Calculated properties

Na3AgSe2 (Ibam) by DFT-r2SCAN -> magnetization M 0.00 μB/atom
monoclinic Zr<sub>2</sub>V<sub>2</sub>C<sub>3</sub> (C2/m), (31-1) surface by the study of adsorption in HSE06 (starting from r2SCAN's structures) -> H adsorption energy (HSE06) -1.27 eV
tetragonal Fe<sub>7</sub>Ni<sub>5</sub> (P4/mmm) by DFT-r2SCAN -> site magnetic moment (max.) 2.95 Bohr magnetons, saturation magnetisation μ_0M_s 1.98 T, absolute DOS spin polarization at E<sub>F</sub> 58 %, min(E<sub>non</sub>-FM) − E<sub>FM</sub> 20 meV per magnetic atom
tetragonal Zn<sub>2</sub>GaPN<sub>4</sub> (I-4), Cu<sub>Zn</sub> by the study of a defect (r2SCAN, along one configuration coordinate) -> full width at half-maximum (FWHM) of the defect-related PL band at 300 K 0.43 eV, Huang–Rhys parameter S of the defect center 5.4